Compound  Space group  experiment  Method  Formation energy [eV/atom]
cubic Cs3F6Lu  Fm-3m  -  r2SCAN  -3.52
hexagonal Ca3N3Rh  P63/m  -  r2SCAN  -0.74
cubic O6SU  I-43d  O6SU (phase not stated): formation enthalpy -1845.1 kJ/mol (298.15 K)  r2SCAN  -2.31
orthorhombic AuLiTe  Cmcm  -  HSE06  -0.59
tetragonal AsBiCa6N2  P4/mmm  -  r²SCAN+rVV10  -1.28
Sn4As3  R-3m  -  r2SCAN  -0.05
SrZnO2  P4/mmm  -  HSE06  -1.98
tetragonal H6Mg2NiTi  P4/mmm  -  r²SCAN+rVV10  -0.28
stannite-type Cu2HgSiTe4  -  -  HSE06  -0.24
trigonal BeIY  P-3m1  -  r²SCAN+rVV10  -0.79
orthorhombic O2ScTl  Pmn21  -  r2SCAN  -2.63
tetragonal As2AuMn2Na  I4mm  -  r²SCAN+rVV10  -0.42
rhombohedral LaScY  R3m  -  r2SCAN  0.07
tetragonal Cd5I2Te4  P-4m2  -  optB86b-vdW  -0.42
Ca3PbS  Pm-3m  -  r2SCAN  -1.27
tetragonal AcHO  P42/mmc  -  r²SCAN+D4  -2.37